Simulation summary

At the r2SCAN level, GaNi$_{14}$Rh (space group No. 38) shows a density of states at the Fermi level of 1.13 per eV per atom. At the r²SCAN+rVV10 level, Ag$_{2}$EuKTe$_{4}$ (space group No. 99) shows a density of states at the Fermi level of 0.58 per eV per atom. At the r2SCAN level, CrRh$_{5}$Zn$_{2}$ (space group No. 139) shows a density of states at the Fermi level of 0.64 per eV per atom. According to r2SCAN, Pd$_{9}$Sc$_{2}$V (space group No. 123) has a density of states at the Fermi level of 0.43 per eV per atom. According to r2SCAN, Ti2TaNi9 (space group P4/mmm) has a density of states at the Fermi level of 0.84 per eV per atom. At the r2SCAN level, Cu$_{4}$MnPd (space group No. 12) shows a density of states at the Fermi level of 0.32 per eV per atom. At the r2SCAN level, Au4Sn3 (space group I-43d) shows a density of states at the Fermi level of 0.37 per eV per atom. According to r2SCAN, Ge$_{4}$Ir$_{5}$Sr$_{2}$ (space group No. 69) has a density of states at the Fermi level of 0.38 per eV per atom. At the r2SCAN level, GaLaMgPt$_{2}$ (space group No. 119) shows a density of states at the Fermi level of 0.53 per eV per atom. At the r2SCAN level, Ga$_{2}$PtZn (space group No. 63) shows a density of states at the Fermi level of 0.27 per eV per atom. At the r2SCAN level, USnN (space group P4/nmm) shows a density of states at the Fermi level of 0.54 per eV per atom. At the r2SCAN level, PdCu2Zn2 (space group Immm) shows a density of states at the Fermi level of 0.34 per eV per atom. At the r2SCAN level, MgRh6Zn5 (space group Immm) shows a density of states at the Fermi level of 0.51 per eV per atom. According to r²SCAN+rVV10, AsBa$_{2}$Se$_{5}$ (space group No. 8) has a density of states at the Fermi level of 0.21 per eV per atom. According to r2SCAN, InTi$_{2}$ (space group No. 139) has a density of states at the Fermi level of 0.63 per eV per atom. According to r2SCAN, B$_{4}$Cr$_{3}$Mo (space group No. 44) has a density of states at the Fermi level of 0.36 per eV per atom. At the r2SCAN level, Pd6Cu3Ag2 (space group R-3m) shows a density of states at the Fermi level of 0.56 per eV per atom. At the r2SCAN level, Co$_{4}$Ge$_{12}$InY$_{7}$ (space group No. 83) shows a density of states at the Fermi level of 0.43 per eV per atom. According to r2SCAN, Ta2PtAl (space group Immm) has a density of states at the Fermi level of 0.56 per eV per atom. At the r²SCAN+rVV10 level, La4As2PSe (space group P2/m) shows a density of states at the Fermi level of 0.26 per eV per atom. At the r2SCAN level, MoRhV$_{14}$ (space group No. 123) shows a density of states at the Fermi level of 1.29 per eV per atom. At the r2SCAN level, Co2CrSi (space group Fm-3m) shows a density of states at the Fermi level of 0.51 per eV per atom. At the r2SCAN level, Mg$_{5}$Sr$_{2}$Zn$_{4}$ (space group No. 12) shows a density of states at the Fermi level of 0.55 per eV per atom. At the r²SCAN+rVV10 level, La6GeP2Te3 (space group C2/m) shows a density of states at the Fermi level of 0.40 per eV per atom.